First-principles data

compound; symmetry; case; functional; remark; result
the gas-phase reaction Hf(NEt2)4 + HF → HfF(NEt2)3 + HNEt2; -; -; PBE0-D3(BJ); -; "magnitude of the imaginary frequency at the transition state 100 cm^-1; dTS(F-H), breaking bond 1.047 Å; dTS(Hf-N), breaking bond 2.139 Å; N-H distance of the forming bond at the TS 1.415 Å; Hf-F distance of the forming bond at the TS 2.843 Å"
gas-phase dissociative electron attachment e⁻ + ZnEt(NCO) → Zn(NCO) + C2H5⁻; -; -; ωB97M-V//ωB97X-D3(BJ); not checked against measurements; 0 K thermochemical threshold energy 3.33 eV
α-cristobalite SiO2(101) surface with 4.9 single silanol groups per nm²; -; "band of the bend of OH bonded to Si (mixed with the motion of the slab's own bonds; Si-O stretch of OH bonded to Si; 2 modes per cell) at the reacting site before the step O-H* + Hf(MeCp)2Me(OMe) → O-Hf(MeCp)2(OMe)* + CH4, 1.6 nm² surface cell"; DFT-PBEsol; "not checked against measurements; rough, from few k-points"; in-plane IR intensity per cell (x + y) 110 km/mol
gas-phase dissociative electron attachment e⁻ + BH2Ph → BHPh⁻ + H; -; -; PBE0-D3(BJ)//ωB97X-D3(BJ); not checked against measurements; 0 K thermochemical threshold energy 3.56 eV
LaF3 (bulk); P-3c1; etch reaction LaF3(s) + HBr(g) → LaF2Br(g) + HF(g); HSE06-D3(BJ)//r2SCAN+rVV10; only r2SCAN+rVV10 has a lab check's verdict; overall reaction energy, normalized per atom removed 4.25 eV
HfO2; Pca21; vacancy of Hf next to a vacancy of O, charge -1, spin 1/2, on the O site with 3 Hf at a mean 2.10 Å, about C1 symmetry, nucleus: O with 3 Hf at 2.09 to 2.10 Å, 2.71 Å from the atom with the most spin; r2SCAN on HSE06 geometries; "this charge is never the stable one; the electron may be partly the host's own; in a test radical the isotropic part was over 25% off the all-electron value"; "isotropic ¹⁷O hyperfine constant A_iso -6.53 MHz; oxygen-17 anisotropic hyperfine constant b, defined by A∥ = a + 2b -4.39 MHz"
a-InGaZnO4; -; "O atom (bonded to 1 In and 2 Ga; 2.80 Å from the defect) at an O vacancy (charge +2; the missing O was bonded to 2 In and 1 Ga; nearest metals Ga at 2.1 Å, In at 2.5 Å, In at 2.5 Å, Ga at 2.6 Å and Ga at 3.3 Å)"; HSE06 on r2SCAN geometries; "such values missed their lab check; a learned potential made the glass"; ¹⁷O quadrupolar coupling constant C_Q 5.75 MHz
the gas-phase dissociation GaBr3(NCMe) → GaBr2(NCMe) + Br; -; NCMe: acetonitrile; ωB97M-V//ωB97X-D3(BJ); not checked against measurements; bond dissociation energy (BDE) at 0 K 3.68 eV
the gas-phase reaction Zn(C2H5)(acac) → ZnH(acac) + C2H4; -; acac: acetylacetonate; CCSD(T)//PBE0-D3(BJ); the same calculation in ωB97M-V missed its lab check; reaction enthalpy at 298 K 99.6 kJ mol⁻¹
the reaction CH2CO* → CHCO* + H* on Ir(111); -; -; harmonic transition-state theory on RPBE//rev-vdW-DF2; -; "log10 of the forward rate coefficient in s⁻¹ at 200 °C 12.1; log10 of the forward rate coefficient in s⁻¹ at 300 °C 12.4; log10 of the forward rate coefficient in s⁻¹ at 400 °C 12.6; log10 of the reverse rate constant in s⁻¹ at 300 °C, per site at unit coverages 7.5; log10 of the reaction probability per gas-surface collision at 300 °C 0.0"
gas-phase dissociative electron attachment e⁻ + SnMeI3 → SnMeI2⁻ + I; -; -; CCSD(T)//ωB97X-D3(BJ); not checked against measurements; 0 K thermochemical threshold energy -0.74 eV
Ru(acac)2(CO)2 adsorbed on Ru(0001) precovered with 7.5 H per nm²; -; 1.59 nm² cell, acac: acetylacetonate; rev-vdW-DF2; -; "q_ads (Bader) -1.03 e; adsorbate-induced work function change -1.21 eV; highest-frequency harmonic mode of the adsorbate 3118 cm^-1"
amorphous Ga-Zn-O with Ga:Zn = 1:2; -; "Zn atom (neighbours O at 1.95, 2.10 and 2.16 Å; nearest metal Ga at 2.85 Å; 3.02 Å from the defect) with the most spin in its sphere at an O vacancy holding one H (charge 0; as H on metal; the missing O was bonded to 1 Ga and 3 Zn; nearest metals Ga at 1.8 Å, Zn at 2.1 Å, Zn at 2.2 Å, Zn at 3.0 Å and Ga at 3.3 Å)"; LAK on r2SCAN geometries; "not checked against measurements; a learned potential made the glass; the isotropic part lacks core polarization; this form is never the stable one in HSE06"; "A_iso(⁶⁷Zn) 697 MHz; smallest-magnitude principal value of the ⁶⁷Zn hyperfine tensor 685 MHz; ⁶⁷Zn hyperfine coupling Ayy (intermediate-magnitude principal value) 686 MHz; principal ⁶⁷Zn HFCC (largest in magnitude) 719 MHz"
electron-impact dissociative attachment of MoH2F3 gas forming MoH2F2 and F⁻; -; -; PBE0-D3(BJ)//ωB97X-D3(BJ); "not checked against measurements; a ground state's spin is unsure"; 0 K thermochemical threshold energy 1.06 eV
Br atom loss from gaseous PdBr2 to form PdBr; -; -; r2SCAN-D4//ωB97X-D3(BJ); not checked against measurements; bond dissociation energy (BDE) at 0 K 2.18 eV
amorphous 3:1:1 indium-gallium-zinc oxide; -; "O atom (neighbours In at 2.09 Å (which has 5 O), In at 2.17 Å (5 O), In at 2.19 Å (5 O); 2.44 Å from the defect) at an O vacancy (charge +2; the missing O was bonded to 4 In; nearest metals In at 2.3 Å, In at 2.4 Å, In at 2.5 Å, In at 2.6 Å and In at 3.6 Å), 1 eV broadening, energies calibrated against the measured ZnO peak"; LAK with a full core hole on r2SCAN geometries; "not checked against measurements; a learned potential made the glass"; "cross section at the 1st of 3 maxima in the O K-edge NEXAFS spectrum 0.90 Mb; maximum cross-section σ_max of O K-edge absorption peak 2 of 3 0.93 Mb; absolute height of the 3rd of 3 oxygen K-edge absorption peaks 0.38 Mb"